First-principles data

| Formula | Symmetry | Case | Functional | Remark | Calculated E_gap [eV] |
|---|---|---|---|---|---|
| Sb4As2S3 | C2/m, #12 | - | DFT (PBEsol) | - | 0.0 |
| CaMgLaAg | P4mm | - | r2SCAN meta-GGA | - | 0.0 |
| SrMg2Rh | R3m | (11-20) surface, 6.9 Å film | HSE06 hybrid DFT | - | 0.0 |
| CoCu2Al8 | C2/m, #12 | (001) facet, 14.9 Å film | HSEsol | - | 0.0 |
| Ti3ZnAl | Cmcm, #63 | (010) facet, 10.3 Å film | HSE06 hybrid DFT | - | 0.0 |
| La2Fe2SiGe3 | Pm | - | HISS | - | 0.0 |
| MgInSnBi | P4mm, #99 | - | r²SCAN+SOC | - | 0.0 |
| Y3AsS2 | P-3m1, #164 | (11-20) facet, 9.8 Å film | r2SCAN meta-GGA | - | 0.0 |
| Ti3GeC | Cmcm | - | HSEsol | - | 0.0 |
| SnGe4C | Cm, #8 | (010) facet, 5.7 Å film | HSE06 hybrid DFT | doubtful: the run may have ended in a false, metastable or unconverged electronic or spin state | 0.0 |
| dibarium silicide (Ba2Si) | Pnma, #62 | (001) facet, 19.9 Å film | r²SCAN+D3(BJ) | - | 0.2 |
| LiCrSe2 | P-3m1, #164 | (10-10) facet, 9.5 Å film | DFT (PBEsol) | - | 0.0 |
| Cs4AgBr3 | Cmmm, #65 | - | HSE06 hybrid DFT | - | 2.6 |
| Hf3VS4Se4 | Pm, #6 | freestanding sheet, 1 layer | r²SCAN+D3(BJ) | - | 0.0 |
| KCaSbI6 | P312, #149 | - | HSE06 hybrid DFT | - | 3.2 |
| Hf2NiAsP | P63/mmc, #194 | (10-10) facet, 6.5 Å film | DFT (PBEsol) | - | 0.0 |